First-principles data

We ran HSE06 hybrid DFT on chromium replacing titanium (CrTi) in anatase titanium dioxide (charge +1, spin 1/2, about Cs symmetry, nucleus: Ti with 6 O at 1.87 to 2.02 Å, 3.0 Å from the atom with the most spin, mean of 2 alike) (remark: hardly checked against measurements for such a metal) and found that its isotropic part of the ⁴⁷Ti hyperfine tensor is -6.69 MHz and its ⁴⁷Ti anisotropic hyperfine coupling b (A∥ = a + 2b) is -0.59 MHz.